HSE06 gives Ba2Ge6Te7Se (Cm) (remark: doubtful: it includes the strain energy of another functional's geometry) a ΔH_mix relative to BaGe3Se4 (Pm) and BaGe3Te4 (Pm) of 14.15 meV/atom.